DFT results

DFT (r2SCAN) predicts that Al₉Ru₂Sr (P6/mmm, No. 191) has an ε2 at 3 eV excluding the intraband (Drude) term of 18 and an ε2 at 5 eV excluding the intraband (Drude) term of 8.6. DFT (r2SCAN) gives Au₆Mg₃Sr₂ (R3̄c, No. 167) an ε2 at 3 eV excluding the intraband (Drude) term of 5.8 and an ε2 at 5 eV excluding the intraband (Drude) term of 4.4. DFT (r2SCAN) predicts that In₂ZnHf₄ (Cmmm, No. 65) has an ε2 at 3 eV excluding the intraband (Drude) term of 20 and an ε2 at 5 eV excluding the intraband (Drude) term of 8.8. DFT (r2SCAN) predicts that Pt₇Hf (I4/mmm, No. 139) has an ε2 at 0.5 eV excluding the intraband (Drude) term of 90, an ε2 at 0.75 eV excluding the intraband (Drude) term of 85, an ε2 at 1 eV excluding the intraband (Drude) term of 56, an ε2 at 1.25 eV excluding the intraband (Drude) term of 46, an ε2 at 1.5 eV excluding the intraband (Drude) term of 41 and an ε2 at 2 eV excluding the intraband (Drude) term of 30.